Crystal  Space group  System  Method  Film refractive index at 365 nm  Imaginary part of the film's refractive index at 365 nm
Sc2ZrRu3  P-3m1  gap: HSE06, wavelength: 365, period: 100, width: 30, height: 120  r2SCAN, with independent particles  3.79  2.55